crystal, space group, system, functional, calculated smallest direct gap [eV]
Y4Sc3InN8 (yttrium scandium indium nitride), #10, "uniaxial [001] strain of +2%, laterally clamped", DFT-PBE, 0.367